DFT results

Calculations on WCl5 adsorbed on TiN(111), with a full layer of O in the places of the next N (coverage 1.08 per nm², intact) with r2SCAN+rVV10 (remark: an idealized termination; at best metastable, as a reacted form is lower in r2SCAN+rVV10) yield a shortest nonbonded distance from adsorbate Cl to surface Ti of 3.82 Å and a largest change in W-Cl bond length on adsorption of -0.006 Å.